| formula | space group | method | result | experiment |
|---|---|---|---|---|
| C13H11FeNO | P-1 | r²SCAN+rVV10 shifted to the HSE06 gap | refractive index at 589 nm (at 35° from a) 1.77; refractive index at 589 nm (at 45° from c) 1.82; refractive index at 589 nm (at 28° from b) 1.92 | - |
| TlAcI | P-3m1 | r²SCAN shifted to the HSE06 gap with spin–orbit coupling | refractive index at 589 nm (across c) 3.61; refractive index at 589 nm (along c) 3.41 | - |
| CuHgSeBr | Pmma | r²SCAN+rVV10 shifted to the HSE06 gap | refractive index at 589 nm (along a) 3.30; refractive index at 589 nm (along b) 2.59; refractive index at 589 nm (along c) 2.89 | - |
| orthorhombic K2S3O6 (potassium trithionate) | Pnma | r²SCAN shifted to the HSE06 gap | refractive index at 589 nm (along a) 1.71; refractive index at 589 nm (along b) 1.60; refractive index at 589 nm (along c) 1.69 | refractive index = 1.5641 (K5_1 type, at 589 nm, middle principal value), refractive index = 1.602 (K5_1 type, at 589 nm, greatest principal value) |
| monoclinic Ta2Ir2SnSi | Pm | r²SCAN shifted to the HSE06 gap | refractive index at 589 nm (along b) 4.68; refractive index at 589 nm (at 8° from a) 4.69; refractive index at 589 nm (nearly perpendicular to the ab plane) 4.73 | - |
| trigonal Mn2TiO6 | P-31m | r²SCAN+U shifted to the HSE06 gap | refractive index at 589 nm (across c) 2.88; refractive index at 589 nm (along c) 2.87 | - |
| orthorhombic BaPbMnSe3 | Cmcm | r²SCAN+rVV10 shifted to the HSE06 gap | refractive index at 589 nm (along a) 2.97; refractive index at 589 nm (along b) 2.85; refractive index at 589 nm (along c) 3.19 | - |
| orthorhombic Al3O3N | Pnma | r²SCAN shifted to the HSE06 gap | refractive index at 589 nm (along a) 1.82; refractive index at 589 nm (along b) 1.81; refractive index at 589 nm (along c) 1.82 | - |
| BaNb2O3(PO4)2 | R-3m | r²SCAN shifted to the HSE06 gap | refractive index at 589 nm (across c) 1.97; refractive index at 589 nm (along c) 1.92 | - |
| Rb2Fe2O(AsO4)2 | Pnma | r²SCAN+U shifted to the HSE06 gap | refractive index at 589 nm (along a) 1.87; refractive index at 589 nm (along b) 1.85; refractive index at 589 nm (along c) 1.80 | - |
| tetragonal CaInMo2O8 | I-4 | r²SCAN+U shifted to the HSE06 gap | refractive index at 589 nm (across c) 1.98; refractive index at 589 nm (along c) 2.71 | - |
| monoclinic C4H6K2MoO11 | P2_1 | r²SCAN+U+rVV10 shifted to the HSE06 gap | refractive index at 589 nm (along b) 1.67; refractive index at 589 nm (at 21° from c) 1.69; refractive index at 589 nm (at 26° from a) 1.73 | - |